triclinic BiSb3Nb4O16 [P1] by DFT (r2SCAN) (remark: without LO-TO splitting) -> highest phonon wavenumber at q = 0 (without LO–TO splitting) 898 1/cm
Ga2Al3As5 [C2] by rSCAN -> calculated energy gap 1.8 eV
hexagonal FeInO3, at 6 GPa by PBEsol+DMFT (remark: not the ground state) -> max. long-lived d moment (PM state) 4.662 μ_B, largest instantaneous d-shell magnetic moment 4.692 μ_B
orthorhombic VTi3CN [Imm2] by DFT (r2SCAN) -> DOS near E_F (about ±0.2 eV) 0.494 states/eV per atom, direction-averaged ω_p 2.334 eV, mean ρ_0 × λ over crystal directions 26.46 10⁻¹⁶ Ω m²
tetragonal Ti2Ta2GeSi [P4mm], +1.5% shear strain between [110] and [001] by DFT (LDA) -> DOS near E_F (about ±0.2 eV) 0.548 states/eV per atom, strain-induced change in total energy 0.896 meV per atom, τ_shear 1.304 GPa
tetragonal CsRbCaCl4 (cesium rubidium calcium chloride) [I4mm], -1.2% biaxial strain in the (001) plane by r2SCANh+SOC -> calculated E_g (direct) 6.474 eV
hexagonal LiO [P63/mmc], -1.5% uniaxial strain along [11-20] by PET-OMAD-S+D3(BJ) (machine-learned potential) -> strain-induced change in total energy 0.915 meV per atom, uniaxial stress σ (positive in tension) -2.547 GPa
monoclinic NaSnH (sodium tin hydride) [P21/m] by DFT (PBEsol) -> cell volume per atom 21 Å^3/atom
rhombohedral Rb3Na3As2 (rubidium sodium arsenide) [R-3m] by hybrid DFT (HSE06) -> cell volume per atom 38 Å^3/atom
trigonal K2PbSnP2 (potassium lead tin phosphide) [P3m1] by DFT (PBEsol) -> minimum optical phonon frequency ω_min at the Γ point (imaginary modes negative) 34.09 1/cm
rhombohedral La2ZnPtO6 (lanthanum zinc platinum oxide) [R-3] by DFT (r2SCAN) -> heat of formation -2.4 eV atom⁻¹
SrCuPdGa2 [I-4m2] by DFT (r2SCAN) -> DOS near E_F (about ±0.2 eV) 0.427 states/eV per atom, direction-averaged ω_p 5.534 eV, in-plane Drude plasma frequency 5.650 eV, unscreened plasma frequency along c 5.293 eV, mean ρ_0 × λ over crystal directions 12.83 10⁻¹⁶ Ω m², ρλ perpendicular to the c-axis 11.53 10⁻¹⁶ Ω m²
CsCuS [Cmcm] by DD-PBE0 -> calculated E_g (direct) 3.675 eV
rhombohedral InHgPTe [R3m], -1.5% biaxial strain in the (10-10) plane by DFT (PBEsol) -> cell volume per atom 29 Å^3/atom
tetragonal Cd3ZnSe4 (cadmium zinc selenide) [I-42m] by hybrid DFT (HSE06) -> cell volume per atom 27 Å^3/atom
tetragonal SrCa3Zn2 intermetallic [P4mm] by DFT (r2SCAN) -> ρλ along the c-axis 17.94 10⁻¹⁶ Ω m²
orthorhombic Zn2Li2RbCsO4 [C222] by r2SCAN+D3(BJ)-ATM (remark: doubtful) -> m_h* (harmonic average over directions) 2.407 m_0
rhombohedral MgBi2Te4 (magnesium bismuth telluride) [R-3m] by DFT (LDA) -> CBM effective mass 0.10 m_0
monoclinic Sn5GeSi3C [Cm], -4.5% biaxial strain in the (001) plane by DFT (PBEsol) (remark: without LO-TO splitting) -> highest phonon wavenumber at q = 0 (without LO–TO splitting) 562 1/cm
trigonal Mg2HgZn3O6 (magnesium mercury zinc oxide) [P3m1] by DFT (r2SCAN) (remark: without LO-TO splitting) -> highest phonon wavenumber at q = 0 (without LO–TO splitting) 639 1/cm
monoclinic VCu4 intermetallic [C2/m] by hybrid DFT (HSE06) (remark: not the ground state) -> heat of formation 0.0 eV atom⁻¹
trigonal RbPbIrH6 (rubidium lead iridium hydride) [P3m1] by RPA@r2SCAN -> heat of formation -0.1 eV atom⁻¹
orthorhombic Zn2Pt2IrNiTa2 [C222], +0.8% biaxial strain in the (001) plane by CHGNet 0.3.0 (machine-learned potential) -> cell volume per atom 15 Å^3/atom
tetragonal Ti2MoNbRu4 intermetallic [P4/mmm] by DFT (r2SCAN) -> cell volume per atom 15 Å^3/atom
tetragonal AuLi5O2Te [P4/mmm] by DFT (PBEsol) -> bulk modulus K 47 GPa
tetragonal Hg2Mg2SeTe3 [P-4m2] by DFT (PBEsol) -> bulk modulus K 41 GPa
Hf3Se2 [I4/mmm] by r2SCAN+D3(BJ) -> cell volume per atom 21 Å^3/atom
Ca2NiPt3 [R-3m] by PET-OMat-S (machine-learned potential) -> bulk modulus K 120 GPa
W2RuPt [Cmmm] by DFT (r2SCAN) -> DOS near E_F (about ±0.2 eV) 0.525 states/eV per atom, average v_F 5.803 10⁵ m/s, direction-averaged ω_p 6.578 eV, mean ρ_0 × λ over crystal directions 8.697 10⁻¹⁶ Ω m²
trigonal Sn2As2STe4 [P-3m1] by rVV10 -> minimum optical phonon frequency ω_min at the Γ point (imaginary modes negative) -47.69 1/cm
rhombohedral Au2AgGa intermetallic [R-3m] by hybrid DFT (HSE06) -> DOS near E_F (about ±0.2 eV) 0.199 states/eV per atom, average v_F 12.51 10⁵ m/s
trigonal Nb6CN5 [P-31m] by PET-MAD-S 1.6 (machine-learned potential) -> isotropic shear modulus μ (Hill approximation) 183.4 GPa, E_VRH 444.5 GPa, stiffness matrix element C11 504.0 GPa, stiffness matrix element C12 178.0 GPa, stiffness matrix element C13 88.16 GPa, stiffness matrix element C33 598.3 GPa